Simulation summary

crystal; space group; system; theory; remark; result
hydroxylated monoclinic HfO2(-111), with 2.3 terminal OH and 2.3 bridging OH per nm²; -; "surface O atom (bonded to Hf, and to C of the adsorbate; level with the adsorbate-free surface's top heavy atom) beside intact adsorbed acetylacetone (enol), coverage 0.76 per nm²"; HSE06 ΔSCF on r2SCAN+rVV10 geometries; "its lab check passed, but had no case like this; at best metastable, as a reacted form is lower; a bond of the surface opens"; "core-level O 1s binding energy (from the vacuum level of the adsorbate-free surface, calibrated to one measured line) 535.78 eV; core-level O 1s binding-energy shift (relative to the substrate's own line) 0.58 eV"
methylated amorphous SiO₂ as a model for SiOCH, with 2.8 Si–CH₃ nm⁻² and 1.4 OH nm⁻²; -; dichlorodimethylsilane adsorbed, 1.45 nm² cell, gas at 10 Pa; transition-state theory on ωB97M-V//r2SCAN+rVV10; "not checked against measurements; one patch of a glass that a learned potential made; the slab may have a lower form"; log10 of the equilibrium fractional coverage by the intact molecule, ignoring reactions (250 °C) -7.0
Cu; No. 225; Si substituting for Cu at the (111) coherent twin boundary; r2SCAN; this method missed its lab check; change in the fault energy per 1% of sites (estimated for a dilute random solution) -4.9 mJ/m²
monolayer of MoS2, then modified (S replaced by O: 0.7 per nm²); -; recoil ejection of O from the surface, kick along the outward normal to the O atom, which has 3 O-Mo bonds to the surface and lies 0.54 Å below the highest atom, 1.40 nm² cell at 0 K; r2SCAN; not checked against measurements; frozen-atom removal energy (to take neutral O far away with every atom frozen) 7.03 eV